Computed values

According to rev-vdW-DF2, an ordered monolayer of the thiol C11H24OS (R-SH → RS* + ½ H2, R = 11-hydroxyundecyl) on (100) face of bare copper (5.26 molecules per nm², 2 per cell) (remark: this kind of calculation missed its lab check; without the metal adatoms that real thiolates bind) has a monolayer height, measured from the uncoated surface's highest atom to the molecules' highest atom with H omitted of 15.5 Å.
At the rev-vdW-DF2 level, an ordered monolayer of the phosphonic acid C11H23O3P (R-PO(OH)2 → RPO3H* + H*, R = undec-10-enyl, H* on a surface anion) on bare α-Al2O3(0001) (3.41 molecules per nm², 2 per cell) (remark: this kind of calculation missed its lab check; protons moved, so the layer isn't quite the equation's product; includes a rearrangement of the surface) shows a monolayer height, measured from the uncoated surface's highest atom to the molecules' highest atom with H omitted of 12.3 Å.
At the rev-vdW-DF2 level, an ordered monolayer of the phosphonic acid C4H11O3P (R-PO(OH)2 → RPO3H* + H*, R = butyl, H* on a surface anion) on clean (-111) surface of monoclinic ZrO2 (2.25 molecules per nm², 1 per cell) (remark: this kind of calculation missed its lab check; protons moved, so the layer isn't quite the equation's product) shows a monolayer height, measured from the uncoated surface's highest atom to the molecules' highest atom with H omitted of 3.5 Å.
According to rev-vdW-DF2, an ordered monolayer of the phosphonic acid C11H25O4P (R-PO(OH)2 → RPO3H* + ½ H2, R = 11-hydroxyundecyl) on bare Mo(110) (4.77 molecules per nm², 1 per cell) (remark: this kind of calculation missed its lab check) has a monolayer height, measured from the uncoated surface's highest atom to the molecules' highest atom with H omitted of 15.7 Å.
According to rev-vdW-DF2, an ordered monolayer of the amine C12H27N (R-NH2 → RNH2*, R = dodecyl) on clean (001) surface of monoclinic HfO2 (3.79 molecules per nm², 1 per cell) (remark: this kind of calculation missed its lab check) has a monolayer height, measured from the uncoated surface's highest atom to the molecules' highest atom with H omitted of 11.1 Å.
According to rev-vdW-DF2, an ordered monolayer of the alcohol C8H18O (R-OH → RO* + ½ H2, R = octyl) on (0001) face of bare cobalt (5.44 molecules per nm², 2 per cell) (remark: this kind of calculation missed its lab check) has a monolayer height, measured from the uncoated surface's highest atom to the molecules' highest atom with H omitted of 10.9 Å.
According to rev-vdW-DF2, an ordered monolayer of the phosphonic acid C8H19O3P (R-PO(OH)2 → RPO3H* + ½ H2, R = octyl) on bare Ag(111) (4.63 molecules per nm², 1 per cell) (remark: this kind of calculation missed its lab check) has a monolayer height, measured from the uncoated surface's highest atom to the molecules' highest atom with H omitted of 11.3 Å.
At the rev-vdW-DF2 level, an ordered monolayer of the sulfonic acid C18H38O3S (R-SO3H → RSO3* + H*, R = octadecyl, H* on a surface anion) on bare anatase TiO2(101) (2.58 molecules per nm², 1 per cell) (remark: this kind of calculation missed its lab check) shows a monolayer height, measured from the uncoated surface's highest atom to the molecules' highest atom with H omitted of 12.7 Å.
At the rev-vdW-DF2 level, an ordered monolayer of the sulfonic acid C4H10O3S (R-SO3H → RSO3* + ½ H2, R = butyl) on (0001) face of bare ruthenium (3.17 molecules per nm², 1 per cell) (remark: this kind of calculation missed its lab check) shows a monolayer height, measured from the uncoated surface's highest atom to the molecules' highest atom with H omitted of 5.4 Å.
At the rev-vdW-DF2 level, an ordered monolayer of the thiol C18H38S (R-SH → RS* + ½ H2, R = octadecyl) on bare TiN(100) (4.48 molecules per nm², 2 per cell) (remark: this kind of calculation missed its lab check) shows a monolayer height, measured from the uncoated surface's highest atom to the molecules' highest atom with H omitted of 19.8 Å.
According to rev-vdW-DF2, an ordered monolayer of the thiol C12H26S (R-SH → RS* + H*, R = dodecyl, H* on a surface anion) on clean Cu2O(111) surface (4.84 molecules per nm², 3 per cell) (remark: this kind of calculation missed its lab check; a non-stoichiometric surface may be more stable; the molecules pull a cation off the surface, and may etch it) has a monolayer height, measured from the uncoated surface's highest atom to the molecules' highest atom with H omitted of 14.5 Å.
At the rev-vdW-DF2 level, an ordered monolayer of the silanetriol C12H28O3Si (O-H* + R-Si(OH)3 → O-Si(OH)2R* + H2O, R = dodecyl) on SiO2(0001) (α-quartz, 9.7 geminal SiOH/nm²) (3.25 molecules per nm², 2 per cell) (remark: this kind of calculation missed its lab check; the silanes aren't cross-linked) shows a monolayer height, measured from the uncoated surface's highest atom to the molecules' highest atom with H omitted of 11.1 Å.
At the rev-vdW-DF2 level, an ordered monolayer of the phosphonic acid C8H19O3P (R-PO(OH)2 → RPO3H* + H*, R = octyl, H* on a surface anion) on bare monoclinic WO3(001) (1.84 molecules per nm², 1 per cell) (remark: this kind of calculation missed its lab check; protons moved, so the layer isn't quite the equation's product) shows a monolayer height, measured from the uncoated surface's highest atom to the molecules' highest atom with H omitted of 4.9 Å.
According to rev-vdW-DF2, an ordered monolayer of the silanetriol C6H8O3Si (O-H* + R-Si(OH)3 → O-Si(OH)2R* + H2O, R = phenyl) on OH/NH-terminated β-Si3N4(0001) (6.0 and 6.0 nm⁻², respectively) (2 molecules per nm², 1 per cell) (remark: this kind of calculation missed its lab check; the silanes aren't cross-linked) has a monolayer height, measured from the uncoated surface's highest atom to the molecules' highest atom with H omitted of 4.0 Å.
According to rev-vdW-DF2, an ordered monolayer of the thiol C12H26S (R-SH → RS* + ½ H2, R = dodecyl) on (110) face of bare tungsten (3.54 molecules per nm², 1 per cell) (remark: this kind of calculation missed its lab check) has a monolayer height, measured from the uncoated surface's highest atom to the molecules' highest atom with H omitted of 12.1 Å.
At the rev-vdW-DF2 level, an ordered monolayer of the phosphonic acid C6H7O3P (R-PO(OH)2 → RPO3H* + ½ H2, R = phenyl) on (110) face of bare tantalum (5.21 molecules per nm², 2 per cell) (remark: this kind of calculation missed its lab check; a proton has passed between the heads, so the equation gives their average form) shows a monolayer height, measured from the uncoated surface's highest atom to the molecules' highest atom with H omitted of 7.4 Å.